{"formula": "amorphous InGaZnO4 of low density (4.75 g/cm³)", "case": "Ga atom (bonded to 4 O at 1.84 to 1.93 Å), defect-free, quenched sample 2", "xc": "r²SCAN", "remark": "such values missed their lab check; a learned potential made the glass", "nuclear quadrupole coupling constant C_Q of ⁷¹Ga [MHz]": 35.1, "quadrupole asymmetry parameter η": 0.18}